At the PET-OMAD-S (machine-learned potential) level, La2PTe in P4/mmm shows a shear modulus (Hill average) of 19.01 GPa, a Young's modulus (Hill average) of 52.03 GPa, a highest zone-centre vibration of the computed cell of 179.5 cm⁻¹, an energy of mixing from LaTe and LaP in the Fm-3m structure of 26.31 meV/atom, a Poisson's ratio (Hill average) of 0.368 and a longitudinal speed of sound in a polycrystal of 3.879 km/s.
At the PET-OMAD-S (machine-learned potential) level, Rb2PdC2 in P-3m1 shows a shear modulus (Hill average) of 14.23 GPa, a Young's modulus (Hill average) of 37.50 GPa and a Poisson's ratio (Hill average) of 0.317.